formula	space group	system	theory	remark	result
H-terminated Si(100)-(2×1) with one H per dimer atom	-	reaction Si-H* + SiH4 → Si-SiH3* + H2 (ligand exchange on a hydrogen-ended surface), 1.18 nm² cell	HSE06-D3(BJ)//r2SCAN+rVV10	its k-points omit Γ, so the gap may be too wide	lowest unoccupied level of the slab (after the step, with any gaseous product gone, relative to vacuum) -3.39 eV
amorphous In-Ga-Zn-O (In:Ga:Zn = 5:1:3)	-	O atom (bonded to 1 In, 1 Ga and 2 Zn; 3.75 Å from the defect) at interstitial H (charge -1; as a hydroxyl; nearest metals Ga at 2.4 Å, Ga at 2.6 Å, Zn at 2.6 Å, In at 2.7 Å and In at 2.8 Å)	HSE06 on r2SCAN geometries	such values missed their lab check; a learned potential made the glass; it may ionize in a larger cell; metals trap two of the electrons, and in HSE06 such forms are almost never as stable as charge +1; includes a lasting rearrangement of the glass	quadrupole coupling C_Q of ¹⁷O -2.59 MHz
hexagonal LiCaSn	P-6m2	r2SCAN structure	r2SCAN + Boltzmann transport with a constant mean free path	this method missed its lab check	apparent carrier density from the size of the mean Hall coefficient at 295 K 0.414 ×10²² cm⁻³; Hall mobility at 295 K per nm of mean free path 4.29 cm²/(V s)
freestanding rutile-type TiO2 (P42/mnm) nanosheet with (001) faces and a thickness of 10 cation layers	-	2×2 cell, with 4 × (O replaced by NH) on each face per 84 Å² cell	one-shot HSE06 on r2SCAN+rVV10 orbitals and geometries	not checked against measurements; sensitive to the arrangement of H	change in ionisation energy from the bare film (from the bulk band edge, mean of both faces) -0.32 eV
aqueous silicon nitride etch step in which water breaks the Si-N bond of the model cluster Si(NHSiH3)3-NH2 with the help of F⁻	-	3 further explicit waters, etchant at 1 mol/L, associative path	ωB97M-V/C-PCM//B3LYP-D4	this method missed its lab check; ωB97M-V's Si-N barriers are far below those from measured etch rates	Gibbs energy barrier at 25 °C (largest rise from the reactants or any minimum reached first) 109.1 kJ/mol; log10 of the Eyring rate per bond in s⁻¹ (25 °C, 1 mol/L of etchant) -6.3
orthorhombic ScSi	Cmcm	vacancy on the Si sublattice	DFT (r2SCAN)	not checked against measurements; a lower path may exist	migration volume (along b) 15.8 Å³; Vineyard attempt frequency (along b) 21 THz; magnitude of the saddle's imaginary frequency (along b) 2.1 THz
clean Mo(110)	-	C atom (in C2H5; bonded to 3 H and C, and to Mo of the surface) of reacted GaEt3 (split into C4H10Ga (on Mo) and C2H5 (on Mo)), coverage 0.89 per nm²	r2SCAN ΔSCF on r2SCAN+rVV10 geometries	its lab check passed, but had no case like this; other products may be lower	core-level C 1s binding energy (from the Fermi level, calibrated to one measured line) 285.04 eV
H2 adsorbed on (0001)-oriented ruthenium after prior adsorption of 2.5 C₅H₅ groups per nm²	-	1.59 nm² cell	rev-vdW-DF2	this method missed its lab check on clean surfaces; an adsorbed state may be short-lived	adsorption energy (negative if bound) -0.43 eV
CH4 adsorbed on GaN(0001), with NH2 on three in four of the top Ga atoms and NH3 on the rest	-	coverage 0.95 per nm², intact	RPBE-D3//r2SCAN+rVV10	not checked against measurements; the slab has an unscreened polarization field	adsorption energy (negative if bound) -0.15 eV
monoclinic HfO2	P21/c	Ir replacing Hf, net spin 0 μB at charge +1 and 1 μB at charge 0	hybrid DFT (HSE06)	the spin is unsure; a lower electronic state was found; the host also self-traps holes; such energies were too low in their lab check	vertical emission energy if radiative (hole capture at charge 0) 0.29 eV; vertical photoionization energy (hole release from charge +1) 3.12 eV
amorphous In-Ga-Zn oxide (In:Ga:Zn = 2:1:1)	-	O atom (bonded to 3 In and 1 Zn at 2.10 to 2.15 Å), defect-free, quenched sample 7	HSE06 on r2SCAN geometries	such values missed their lab check; a learned potential made the glass; the sign means little, as η is near 1	quadrupole coupling C_Q of ¹⁷O 2.77 MHz
cubic SiGe	F-43m	Si primary knock-on atom (PKA), bonded to 4 Ge, 144-atom cell at 0 K, kicked along [0.27 -0.77 1], 48° from pointing at a bonded neighbour, on a line that passes 1.0 Å from the Si atom 3.8 Å ahead, one trajectory after a recoil of 11.9 eV	DFT (r2SCAN)	not checked against measurements	potential energy over the perfect crystal's (at the trajectory's highest frame) 10.10 eV
polar orthorhombic (Pca21) Hf0.5Zr0.5O2 with Ti on 18.8% of the cation sites	-	stress-free, one quasi-random Hf13Zr13Ti6O64 cell, uniform polarization reversal with oxygen crossing the cation planes, through Pbcm	HSE06 on r2SCAN+rVV10 geometries	not checked against measurements	switching barrier 134.1 meV per formula unit
TiN(100) (clean surface)	-	reaction IiPr → C9H15N2* + H* (by C-H scission, with the H going to the surface's N; IiPr = 1,3-diisopropylimidazol-2-ylidene), 1.16 nm² cell	r2SCAN+rVV10	not checked against measurements	reaction energy (from the separated reactants to the adsorbed products) -0.91 eV
aqueous cleavage of the Si-O bond of Si(OH)-O at a bridgehead of the cage Si(OSiH2O)3SiH (a cluster model of SiO2) by OH⁻	-	3 further explicit waters, etchant at 1 mol/L, associative path	ωB97M-V/C-PCM//B3LYP-D4	this method missed its lab check; the change with temperature is unreliable	log10 of the Eyring rate per bond in s⁻¹ (80 °C, 1 mol/L of etchant) 4.2
amorphous In-Ga-Zn oxide (In:Ga:Zn = 1:1:4)	-	Ga atom (bonded to 4 O; 3.16 Å from the defect) at an O vacancy holding one H (charge +1; as H on metal; the missing O was bonded to 2 Ga and 1 Zn; nearest metals Zn at 1.9 Å, Ga at 1.9 Å, Ga at 1.9 Å, Ga at 3.2 Å and Ga at 3.4 Å)	LAK on r2SCAN geometries	such values missed their lab check; a learned potential made the glass	quadrupole coupling C_Q of ⁷¹Ga -8.1 MHz
non-crystalline SiO2 with 4.1 surface OH groups per square nanometer	-	reaction O-H* + Ru(dmbd)(CO)3 → O-Ru(CO)3(dmbd·H)* (Ru(dmbd)(CO)3 = tricarbonyl(2,3-dimethylbutadiene)ruthenium) at a full inhibitor layer of acetic acid (bound by AcOH + OH* → C2H3O2* + H2O; 3.4 per nm²), 1.45 nm² cell, gas at 10 Pa	transition-state theory on optB88-vdW//r2SCAN+rVV10	not checked against measurements; one patch of a glass that a learned potential made; the slab has a lower form; with estimated vibrations	log10 of the net rate per site in s⁻¹, ignoring competing reactions (150 °C) -21.9; log10 of the net rate per site in s⁻¹, ignoring competing reactions (250 °C) -17.8; log10 of the net rate per site in s⁻¹, ignoring competing reactions (350 °C) -15.0
tetragonal rutile SnO2	-	Mg replacing Sn	r2SCAN with HSE06 band edges	such peaks were too low in GaN	emission peak if radiative (hole capture at charge -2) 1.26 eV
amorphous InGaZnO4	-	Zn atom (bonded to 4 O; 3.87 Å from the defect) at an O vacancy holding one H (charge -1; as H on metal; the missing O was bonded to 1 In, 1 Ga and 2 Zn; nearest metals Ga at 1.7 Å, Zn at 2.0 Å, Zn at 2.4 Å, In at 3.1 Å and Ga at 3.2 Å)	HSE06 on r2SCAN geometries	such values missed their lab check; a learned potential made the glass; it may ionize in a larger cell; metals trap two of the electrons, and in HSE06 such forms are almost never as stable as charge +1	quadrupole coupling C_Q of ⁶⁷Zn 22.0 MHz
cubic Ni3Si	Pm-3m	bound F–vacancy pair, with the vacancy on the Si site,, F next to 12 Ni, including the vacancy's formation, F taken from F2 gas, removed Si referred to the pure element	PBEsol on rescaled r2SCAN geometries	not checked against measurements	solution energy (without zero-point energy) 3.12 eV
clean Si0.25Ge0.75(001)-2×1	-	reaction SiH4(g) → SiH3* + H* (dissociative adsorption) at the two atoms of one dimer (bare Si and bare Si), 2.51 nm² cell	HSE06-D3(BJ)//r2SCAN+rVV10	not checked against measurements; one random arrangement of the alloy	adsorption energy before reaction (negative if bound) -0.41 eV; reaction energy (from the separated reactants to the product) -2.25 eV
the gas-phase ligand exchange WOCl4 + AlH(CH3)2 → WH(O)Cl3 + Al(CH3)2Cl	-	-	ωB97M-V//ωB97X-D3(BJ)	not checked against measurements	reaction enthalpy at 298 K -102.0 kJ/mol; Gibbs energy of reaction at 100 °C and 1 bar -108.9 kJ/mol; Gibbs energy of reaction at 200 °C and 1 bar -110.8 kJ/mol; Gibbs energy of reaction at 300 °C and 1 bar -112.6 kJ/mol; Gibbs energy of reaction at 400 °C and 1 bar -114.3 kJ/mol
pseudomorphic Au on Ag(100)	-	2 monolayers	r2SCAN+rVV10	-	work function 5.21 eV; shortest distance from the first layer to substrate Ag 2.88 Å; Bader charge per atom of the first layer -0.08 e; magnitude of the top layer's Hirshfeld spin moment per atom 0.00 μB; top layer's d-band centre relative to the Fermi level -3.49 eV
HfZrO4	Pc	Ti on Hf's site, polar orthorhombic phase, Hf and Zr in alternate (001) planes, charge -2, spin 1, about C1 symmetry, nucleus: Zr with 7 O at 2.05 to 2.34 Å, 3.38 Å from the atom with the most spin	hybrid DFT (HSE06)	-	net spin on the atom (in its Voronoi cell) 0.016 electrons; net s spin on the atom (in its PAW sphere) 0.001 electrons; net d spin on the atom (in its PAW sphere) 0.012 electrons